short-circuited W(110)/Pca2_1-Hf0.5Zr0.5O2(001)/W(110) heterostructure, 8 cation planes thick, ordered alloy, bcc W strained to fit the film, abrupt single-domain model, polarization counted from cubic fluorite, with 1/2 O removed and 1/2 N added for each outermost cation at its top interface, polarized away from the top interface, at the interface that the polarization points away from | r²SCAN+rVV10 (remark: not checked against measurements) | greatest height of the film's O beyond its outermost cations 1.57 Å